Computed values

Task: estimate the r2SCAN+rVV10 on rev-vdW-DF2 geometries result for an ordered monolayer of the phosphonic acid C12H11O3P (R-PO(OH)2 → RPO3H* + ½ H2, R = biphenyl-4-yl) on bare Cu(111) (5.21 molecules per nm², 2 per cell) (remark: not checked against measurements).
Answer: reaction energy per molecule (from the uncoated surface and the gas, negative if favourable) -1.61 eV and work function of the uncoated surface 4.95 eV

Task: estimate the optB88-vdW on rev-vdW-DF2 geometries result for an ordered monolayer of the carboxylic acid C9H18O2 (R-COOH → RCOO* + H*, R = octyl, H* on a surface anion) on bare (0001)-oriented α-Al₂O₃ substrate (packing density 3.41 molecules/nm², 2 per supercell) (remark: not checked against measurements).
Answer: reaction energy per molecule (from the uncoated surface and the gas, negative if favourable) -3.26 eV

Task: estimate the r2SCAN+rVV10 on rev-vdW-DF2 geometries result for an ordered monolayer of the thiol C4H10S (R-SH → RS* + H*, R = butyl, H* on a surface anion) on clean monoclinic ZrO₂(-111) (packing density 4.51 molecules/nm², 2 per supercell) (remark: not checked against measurements; protons moved, so the layer isn't quite the equation's product).
Answer: reaction energy per molecule (from the uncoated surface and the gas, negative if favourable) -1.46 eV

Q: What does optB88-vdW on rev-vdW-DF2 geometries give for an ordered monolayer of the thiol C7H8S (R-SH → RS* + H*, R = benzyl, H* on a surface anion) on clean monoclinic HfO₂(-111) (packing density 4.58 molecules/nm², 2 per supercell) (remark: not checked against measurements; protons moved, so the layer isn't quite the equation's product)?
A: The reaction energy per molecule (from the uncoated surface and the gas, negative if favourable) is -1.75 eV.

Task: estimate the r2SCAN+rVV10 on rev-vdW-DF2 geometries result for an ordered monolayer of the alkyne C10H18 (R-C≡CH → RCC* + ½ H2, R = octyl) on clean TiN(100) (packing density 4.48 molecules/nm², 2 per supercell) (remark: not checked against measurements).
Answer: reaction energy per molecule (from the uncoated surface and the gas, negative if favourable) -1.10 eV and work function of the uncoated surface 2.79 eV

Q: What does BEEF-vdW on rev-vdW-DF2 geometries give for an ordered monolayer of the aminosilane C16H21NSi (O-H* + R-SiMe2(NMe2) → O-SiMe2R* + HNMe2, R = biphenyl-4-yl) on silanol-terminated alpha-quartz SiO₂(0001) (9.7 OH nm⁻², all geminal) (packing density 1.95 molecules/nm², 2 per supercell) (remark: not checked against measurements)?
A: The reaction energy per molecule (from the uncoated surface and the gas, negative if favourable) is -1.10 eV.

Q: What does BEEF-vdW on rev-vdW-DF2 geometries give for an ordered monolayer of the alkene C14H12 (Si-H* + R-CH=CH2 → Si-CH2CH2R*, R = biphenyl-4-yl) on (100)-oriented silicon (2x1 reconstruction, each dimer atom passivated by one hydrogen atom) (packing density 3.38 molecules/nm², 2 per supercell) (remark: not checked against measurements)?
A: The reaction energy per molecule (from the uncoated surface and the gas, negative if favourable) is -1.60 eV.

Task: estimate the BEEF-vdW on rev-vdW-DF2 geometries result for an ordered monolayer of the thiol C10H5F17S (R-SH → RS* + ½ H2, R = 1H,1H,2H,2H-perfluorodecyl) on adsorbate-free Au(111) surface (packing density 2.29 molecules/nm², 1 per supercell) (remark: not checked against measurements; without the metal adatoms that real thiolates bind; without the herringbone reconstruction).
Answer: reaction energy per molecule (from the uncoated surface and the gas, negative if favourable) -0.90 eV

Q: What does optB88-vdW on rev-vdW-DF2 geometries give for an ordered monolayer of the sulfonic acid C8H18O3S (R-SO3H → RSO3* + ½ H2, R = octyl) on bare Mo(110) (4.09 molecules per nm², 2 per cell) (remark: not checked against measurements)?
A: The reaction energy per molecule (from the uncoated surface and the gas, negative if favourable) is -3.44 eV.

Q: What does rev-vdW-DF2 give for an ordered monolayer of the carboxylic acid C19H38O2 (R-COOH → RCOO* + ½ H2, R = octadecyl) on adsorbate-free W(110) surface (packing density 4.72 molecules/nm², 1 per supercell) (remark: not checked against measurements)?
A: The reaction energy per molecule (from the uncoated surface and the gas, negative if favourable) is -3.66 eV, the reaction energy per area (from the uncoated surface and the gas, negative if favourable) is -17.2 eV/nm² and the work function of the uncoated surface is 5.07 eV.

Q: What does BEEF-vdW on rev-vdW-DF2 geometries give for an ordered monolayer of the thiol C11H24S (R-SH → RS* + ½ H2, R = undecyl) on bare Ru(0001) (4.54 molecules per nm², 2 per cell) (remark: not checked against measurements)?
A: The reaction energy per molecule (from the uncoated surface and the gas, negative if favourable) is -2.35 eV and the work function of the uncoated surface is 5.23 eV.

Q: What does BEEF-vdW on rev-vdW-DF2 geometries give for an ordered monolayer of the sulfonic acid C10H5F17O3S (R-SO3H → RSO3* + H*, R = 1H,1H,2H,2H-perfluorodecyl, H* on a surface anion) on clean monoclinic WO₃(001) (packing density 1.84 molecules/nm², 1 per supercell) (remark: not checked against measurements; protons moved, so the layer isn't quite the equation's product)?
A: The reaction energy per molecule (from the uncoated surface and the gas, negative if favourable) is -1.71 eV.